Computed values

* hexagonal LiZnSb (space group P63mc): r2SCAN, harmonic ω_upper/ω_lower of the lowest phonon gap (r2SCAN, 1 if none) 1, upper limit of the r2SCAN phonon spectrum 281 cm⁻¹, lowest zone-center optical phonon frequency from r2SCAN (imaginary modes shown as negative) 66 cm⁻¹